DFT results

## FeCu$_3$ [I4/mmm]
HSE06 hybrid DFT results
theoretical E$_{gap}$: 0.00 eV

## 87R-SiC, biaxially strained by +2.4% in the (11-20) plane, cell otherwise fixed
HSE06 hybrid DFT results
theoretical E$_{gap}$: 2.69 eV
lab value: unstrained SiC (phase not stated): band gap = 3.2 eV